Computed values

crystal & space group & system & method & computed bandgap [eV] \\
\hline
Ge5C3 & #8 & +2% biaxial strain in the (001) plane, other dimensions held & DFT-HSE06 & 0.00 \\
AgInSiSe4 & #82 & - & RS-DDH & 2.27 \\
BiVO4 (bismuth vanadate) & #12 & on the lattice of InVO4 & SOGGA11 & 2.09 \\
Pb5S2Se3 & #139 & -1.5% biaxial strain in the (001) plane & DFT-HSE06 & 0.65 \\